First-principles data

Within the study of doping limits (r2SCAN+rVV10, against HSE06's band edges), thallium gallium selenide (I4/mcm, #140) is found to have a n-type doping limit below the conduction-band bottom of -0.29 eV.
Within the study of doping limits (r2SCAN, against HSE06's band edges), La6MoO12 (R-3, #148) is found to have a n-type doping limit below the conduction-band bottom of 0.64 eV and a p-type doping limit above the valence-band top of 1.36 eV.
Within the study of doping limits (r2SCAN, against HSE06's band edges), Ca4Bi2O9 (P-3c1) is found to have a n-type doping limit below the conduction-band bottom of -0.34 eV and a p-type doping limit above the valence-band top of 1.79 eV.
Within the study of doping limits (r2SCAN+rVV10, against HSE06's band edges), Sb4SiTe7 (P-3m1) is found to have a n-type doping limit below the conduction-band bottom of 0.928 eV and a p-type doping limit above the valence-band top of 0.58 eV.
Within the study of doping limits (r2SCAN, against HSE06's band edges), InGaSe3 (P6_1, #169) is found to have a n-type doping limit below the conduction-band bottom of -0.09 eV, a p-type doping limit above the valence-band top of 0.51 eV and a lower doping limit of -0.09 eV.
Zn2PN3 (Cmc2_1, #36) was studied in the study of doping limits (r2SCAN+rVV10, against HSE06's band edges), where its n-type doping limit below the conduction-band bottom equals 0.73 eV and its p-type doping limit above the valence-band top equals 0.49 eV.
Within the study of doping limits (r2SCAN, against HSE06's band edges), Sr4Zr3O10 (Pbca, #61) is found to have a n-type doping limit below the conduction-band bottom of -0.15 eV.
Within the study of doping limits (r2SCAN+rVV10, against HSE06's band edges), SnP2S6 (R3, #146) is found to have a n-type doping limit below the conduction-band bottom of -0.34 eV.